## ReMoS4 (No. 12), 2D form, 2 layers
LDA (VWN) results
DOS within ~0.2 eV of EF: 0.499 states/eV per atom

## Pt3Zn, (111) film, about 9 Å thick, with Ga for the outermost Zn
DFT (PBEsol) results
DOS within ~0.2 eV of EF: 0.859 states/eV per atom

## MoW(001) surface (No. 47), 6.7 Å film
DFT (PBE) results
DOS within ~0.2 eV of EF: 0.858 states/eV per atom

## AuPdSn2, (11-20) film, about 8 Å thick, with In for the outermost Sn
DFT (r2SCAN) results
DOS within ~0.2 eV of EF: 0.469 states/eV per atom

## B2 CoFe (Pm-3m), (110) surface, 5.9 Å film
DFT (PBEsol) results
DOS within ~0.2 eV of EF: 0.729 states/eV per atom
largest atomic spin magnetic moment: 2.820 μB

## MgPb (Pmma), (100) surface, 13.3 Å film
PBE+D3(BJ) results
remark: doubtful
DOS within ~0.2 eV of EF: 0.389 states/eV per atom

## B2 ScCd (Pm-3m), (110) surface, 14.8 Å film
DFT (PBEsol) results
DOS within ~0.2 eV of EF: 1.269 states/eV per atom

## HgAg3 (Pm-3m), (111) surface, 7.1 Å film
LDA (VWN)+SOC results
DOS within ~0.2 eV of EF: 0.285 states/eV per atom

## L11 CuNi
revPBE results
remark: doubtful
DOS within ~0.2 eV of EF: 0.897 states/eV per atom

## InTaS2(11-20) surface (No. 187), 9.8 Å film
DFT (PBEsol) results
DOS within ~0.2 eV of EF: 0.399 states/eV per atom

## TaTiSi4(110) surface (No. 22), 6.2 Å film
DFT (r2SCAN) results
DOS within ~0.2 eV of EF: 0.575 states/eV per atom

## NiPdCo, (11-20)-oriented film, about 8 Å thick
PW91 results
DOS within ~0.2 eV of EF: 1.157 states/eV per atom
spin polarization P close to the Fermi level: -74.00 %
largest atomic spin magnetic moment: 2.045 μB